We ran DFT-PBE on SiO2 [P6422] (+3% biaxial strain in the (0001) plane) and found that its unit-cell edge length a is 5.261 Å, its unit-cell parameter c is 5.382 Å, its density is 2.320 g cm⁻³, its average nearest-neighbor distance is 1.632 Å, its distance from oxygen to the closest atom in its first coordination shell is 1.632 Å and its longest O bond length in the first coordination shell is 1.632 Å. Experiment gives unstrained SiO2 (β-quartz, P6222) a = 5.01, c = 5.47 Å (high-temperature phase) and a density of 2533 kg/m³ (high-temperature phase).
When hexagonal indium nitride (+3% biaxial strain parallel to (0001)) is calculated with DFT-PBEsol, the unit-cell edge length a is 3.645 Å, the unit-cell parameter c is 5.574 Å, the density is 6.671 g cm⁻³, the average nearest-neighbor distance is 2.179 Å, the distance from nitrogen to the closest atom in its first coordination shell is 2.179 Å and the longest N bond length in the first coordination shell is 2.190 Å. In the lab, unstrained InN (wurtzite, P63mc) shows a = 3.545, c = 5.703 Å (298 K) and a density of 6810 kg/m³ (300 K).